{"formula": "S on the Si site near the interface of SiO2 on Si(001)", "case": "d_int = 4.0 Å (in Si, from interface #1)", "xc": "DFT (r2SCAN)", "remark": "one site in one model; the same calculation in HSE06 missed its lab check", "defect level (+1/0) above E_V of silicon [eV]": 0.67}
{"formula": "substitutional H on one Si site 2.7 Å below the Si-terminated IrSi(011) surface", "case": "crystal axes b, a, c in order of increasing length", "xc": "rev-vdW-DF2", "remark": "this method missed its lab check on pure metals", "ΔE_sub for H replacing Si, gas-phase ½ H2 and solid Si references [eV]": 2.78}
{"formula": "amorphous Ga-Zn oxide (Ga:Zn = 2:1)", "case": "O atom (neighbours Ga at 1.86 Å (which has 4 O), Zn at 1.91 Å (4 O), Zn at 1.91 Å (4 O); 2.39 Å from the defect) at an O vacancy holding one H (charge +1; as H on metal; the missing O was bonded to 2 Ga and 2 Zn; nearest metals Zn at 1.9 Å, Ga at 1.9 Å, Zn at 2.4 Å, Ga at 2.4 Å and Zn at 3.4 Å)", "xc": "LAK on r2SCAN geometries", "remark": "such values missed their lab check; a learned potential made the glass", "¹⁷O quadrupole coupling constant (C_Q) [MHz]": 5.38, "EFG asymmetry parameter η": 0.22}
{"formula": "amorphous oxide with a metal composition of In:Ga:Zn = 2:3:1", "case": "In atom (bonded to 5 O and 1 H; to 5 O without the defect; 1.96 Å from the defect) at interstitial H (charge -1; as H on metal; nearest metals In at 1.9 Å, In at 2.0 Å, Ga at 2.7 Å, In at 3.1 Å and Zn at 3.2 Å)", "xc": "DFT (r2SCAN)", "remark": "not checked against measurements; a learned potential made the glass; usually not the lowest form at this charge; includes a lasting rearrangement of the glass; without the cell's charged background, about 0.2 eV higher per unit of positive charge; with the core hole its sign may differ", "initial-state chemical shift of the In 1s binding energy from its mean in the defect-free film [eV]": 0.03, "initial-state In 1s core-level binding energy shift relative to the same atom in the defect-free structure [eV]": 0.07}